Simulation summary

Formula	Space group	System	Functional	¹³C Fermi contact term a [MHz]	Dipolar part of the ¹³C hyperfine interaction, (A∥ − A$_{iso}$)/2 [MHz]	Spin-up minus spin-down electron count in the atom's Voronoi cell [electrons]
4H-SiC	P63mc	B on C's site next to interstitial O, 4H polytype, charge +2, spin 1/2, on the quasi-cubic site of C, about Cs symmetry, nucleus: C with 4 Si at 1.86 to 1.91 Å, 3.13 Å from the atom with the most spin, mean of 2 alike	DD-PBE0 on HSE06 geometries	4.66	4.05	0.035